Simulation summary

PBEsol predicts that a neutral Sb-site vacancy (V_Sb) in trigonal In3P2Sb in P3m1 (simulation box of 24 atoms) has a theoretical energy separation between the highest filled and lowest empty states of 0.000 eV.
LDA gives Ga substituting for Si in alpha-cristobalite SiO2 in P41212 (1 in 8) a theoretical energy separation between the highest filled and lowest empty states of 0.000 eV.